Computed values

N3 Sc2 Y1 (space group #164)
functional: r²SCAN
mean electron mass: 0.24 m_e

F6 Mn4 O1 (space group #186)
functional: r²SCAN+U
mean electron mass: 0.52 m_e